Calculated properties

| compound | case | method | remark | result |
|---|---|---|---|---|
| freestanding corundum-type Al₂O₃ (α phase, R3̄c) nanosheet with (011̄2) faces and a thickness of 8 cation layers | indexed on a 4.8 × 4.8 × 13.0 Å cell, 2×2 cell, bare, doped with 2 Mg for Al and 1 O vacancy per 97 Å² cell, dopants in the second cation layer | LDA on r2SCAN+rVV10 geometries | not checked against measurements; includes a move of the O vacancy to the surface | solution energy (taking up rock-salt MgO and giving off corundum) 0.716 eV per Mg; dopant-induced shift in the vacuum-level step ΔE_vac (dopant side minus far side) -0.18 eV |
| substrate-free Hf₀.₅Zr₀.₅O₂ film 6 cation layers thick, cut parallel to the (1̄11) plane of the monoclinic P21/c crystal | Hf and Zr in alternate planes, bare, doped with 1 Mg for Hf and 1 O vacancy per 44 Å² cell, dopants in the middle layers | one-shot HSE06 on r2SCAN+rVV10 orbitals and geometries | not checked against measurements | Mg solution energy with rocksalt MgO as source and monoclinic HfO₂ as sink 1.883 eV per Mg |
| Pca2_1 HfO₂ (001) slab in vacuum (6 cation layers) | polar axis c, 1×2 cell, with 2 × (OH⁻ added on the positive face and H⁺ added on the negative face), doped with 1 Mg for Hf and 1 O vacancy per 52 Å² cell, dopants in the middle layers | one-shot HSE06 on r2SCAN+rVV10 orbitals and geometries | not checked against measurements; the doped film is only metastable; includes a lasting rearrangement of the host; includes a rearrangement of a face | Mg solution energy with rocksalt MgO as source and monoclinic HfO₂ as sink 0.266 eV per Mg |